{"compound": "Ir3 Ni7", "space_group": "C2/m", "method": "DFT-r2SCAN", "share of the positive part of the expansion at 300 K that modes with a negative Grüneisen parameter cancel, by r2SCAN [%]": 0.00, "mean linear thermal expansion at 300 K in the full quasi-harmonic approximation by r2SCAN [10⁻⁶/K]": 9.9}
{"compound": "B4 La2 Rh4 Ru1", "space_group": "Fmmm", "method": "DFT-r2SCAN", "share of the positive part of the expansion at 300 K that modes with a negative Grüneisen parameter cancel, by r2SCAN [%]": 0.00, "mean linear thermal expansion at 300 K in the full quasi-harmonic approximation by r2SCAN [10⁻⁶/K]": 7.8, "thermal stress on silicon for each kelvin (from the expansion by r2SCAN) [MPa/K]": 1.71}
{"compound": "gallium niobate (GaNbO4)", "space_group": "C2/m", "method": "DFT-r2SCAN", "share of the positive part of the expansion at 300 K that modes with a negative Grüneisen parameter cancel, by r2SCAN [%]": 17, "mean linear thermal expansion at 300 K in the full quasi-harmonic approximation by r2SCAN [10⁻⁶/K]": 4.0, "thermal pressure coefficient from 300 to 1000 K by r2SCAN [MPa/K]": 2.83}
{"compound": "Co1 Ni1", "space_group": "R-3m", "method": "DFT-r2SCAN", "share of the positive part of the expansion at 300 K that modes with a negative Grüneisen parameter cancel, by r2SCAN [%]": 0.00, "mean linear thermal expansion at 300 K in the full quasi-harmonic approximation by r2SCAN [10⁻⁶/K]": 13.0, "thermal stress on silicon for each kelvin (from the expansion by r2SCAN) [MPa/K]": 3.59}
{"compound": "FeSi-type osmium monosilicide", "space_group": "P213", "method": "DFT-r2SCAN", "share of the positive part of the expansion at 300 K that modes with a negative Grüneisen parameter cancel, by r2SCAN [%]": 0.00, "mean linear thermal expansion at 300 K in the full quasi-harmonic approximation by r2SCAN [10⁻⁶/K]": 4.4}
{"compound": "CuAu-I-type MnPd", "method": "DFT-r2SCAN", "share of the positive part of the expansion at 300 K that modes with a negative Grüneisen parameter cancel, by r2SCAN [%]": 0.00, "mean linear thermal expansion at 300 K in the full quasi-harmonic approximation by r2SCAN [10⁻⁶/K]": 13.7}
{"compound": "zincblende GeSi", "space_group": "F-43m", "method": "DFT-r2SCAN", "share of the positive part of the expansion at 300 K that modes with a negative Grüneisen parameter cancel, by r2SCAN [%]": 11, "mean linear thermal expansion at 300 K in the full quasi-harmonic approximation by r2SCAN [10⁻⁶/K]": 4.6}
{"compound": "zincblende germanium carbide", "space_group": "F-43m", "method": "DFT-r2SCAN", "share of the positive part of the expansion at 300 K that modes with a negative Grüneisen parameter cancel, by r2SCAN [%]": 0.00, "mean linear thermal expansion at 300 K in the full quasi-harmonic approximation by r2SCAN [10⁻⁶/K]": 3.6}